Simulation summary

Task: estimate the r2SCAN result for ordered BeZnTe₁.₅S₀.₅ in Pm.
Answer: mean distance from Te to its 4 nearest neighbours 2.546 Å and mean distance from S to its 4 nearest neighbours 2.276 Å

Q: What does r2SCAN give for Cd2Mg2STeSe2 in Amm2?
A: The mean distance from Te to its 4 nearest neighbours is 2.749 Å.

Q: What does r2SCAN give for Zn5S3TeSe in P1?
A: The mean distance from Te to its 4 nearest neighbours is 2.601 Å.

Task: estimate the r2SCAN result for ordered KLiTe₀.₇₅Se₀.₂₅ in Pm.
Answer: mean distance from Te to its 4 nearest neighbours 2.933 Å and mean distance from Se to its 4 nearest neighbours 2.798 Å

Q: What does r2SCAN give for Zn₃BeTe₃S in Cm?
A: The mean distance from Te to its 4 nearest neighbours is 2.593 Å and the mean distance from S to its 4 nearest neighbours is 2.318 Å.

Task: estimate the HSE06 result for GaAgTeS in I2₁2₁2₁.
Answer: mean distance from Te to its 4 nearest neighbours 2.692 Å

Q: What does r2SCAN give for ordered Mg₀.₄Zn₀.₆Se₀.₆Te₀.₄ in Cm?
A: The mean distance from Te to its 4 nearest neighbours is 2.680 Å.

Q: What does r2SCAN give for ordered Mg₀.₂₅Zn₀.₂₅Cd₀.₅Te₀.₅Se₀.₅ in Cm?
A: The mean distance from Te to its 4 nearest neighbours is 2.756 Å and the mean distance from Se to its 4 nearest neighbours is 2.622 Å.

Task: estimate the r2SCAN result for ordered MgTe₀.₂₅S₀.₅Se₀.₂₅ in Pmm2.
Answer: mean distance from Te to its 4 nearest neighbours 2.745 Å

Q: What does r2SCAN give for ZnAg₂SiS₂TeSe in Cm?
A: The mean distance from Te to its 4 nearest neighbours is 2.686 Å and the mean distance from Se to its 4 nearest neighbours is 2.521 Å.

Q: What does r2SCAN give for Hg₃Cd₃Se₂Te₄ in Cm?
A: The mean distance from Te to its 4 nearest neighbours is 2.833 Å.

Q: What does HSE06 give for ordered CuGaSeTe₀.₅S₀.₅ in C2?
A: The mean distance from Te to its 4 nearest neighbours is 2.591 Å and the mean distance from S to its 4 nearest neighbours is 2.316 Å.

Q: What does r2SCAN give for ordered MgTe₀.₅S₀.₂₅Se₀.₂₅ in Pmm2?
A: The mean distance from Te to its 4 nearest neighbours is 2.759 Å.

Q: What does r2SCAN give for ordered TiAsTe₀.₇₅Se₀.₂₅ in C2?
A: The mean distance from Te to its 4 nearest neighbours is 2.841 Å and the mean distance from Se to its 4 nearest neighbours is 2.771 Å.

Task: estimate the r2SCAN result for HgAg₂GeTeSSe₂ in P1.
Answer: mean distance from Te to its 4 nearest neighbours 2.744 Å

Q: What does PBEsol give for Cd₆S₂TeSe₃ in Cm?
A: The mean distance from Te to its 4 nearest neighbours is 2.755 Å and the mean distance from Se to its 4 nearest neighbours is 2.629 Å.

Task: estimate the PBEsol result for Zn₃SeTeS in Cc.
Answer: mean distance from Te to its 4 nearest neighbours 2.599 Å and mean distance from S to its 4 nearest neighbours 2.342 Å

Q: What does HSE06 give for ZnCuAgSiTe₃Se in P1?
A: The mean distance from Te to its 4 nearest neighbours is 2.644 Å.

Q: What does r2SCAN give for ordered Cd₀.₂₅Zn₀.₇₅Te₀.₂₅S₀.₇₅ in Amm2?
A: The mean distance from Te to its 4 nearest neighbours is 2.631 Å.